Calculations on a (100)-oriented film of FeIr₂Rh (~8 Å slab cut parallel to {110} of the tetragonal parent structure, with Co occupying the outermost Fe sites) with HSE06 yield a N(E) within ~0.2 eV of EF of 0.524 states/eV per atom, a spin polarisation of the electronic states near the Fermi level of -9.65 % and a maximum site-projected spin moment of 3.598 μ_B.
With r2SCAN, we obtain for the (010) surface of Ca3Al2Si2 [Immm] (6.7 Å film) an average nearest-neighbor distance ⟨dNN⟩ of 2.719 angstrom, a film thickness measured between the outermost atomic centers of 5.230 angstrom and a closest atom–atom distance of 2.433 angstrom.